DFT results

crystal, system, functional, work function φ [eV]
TiZn, "slab model of the (110) surface, ≈9-Å-thick layer", PBEsol, 4.60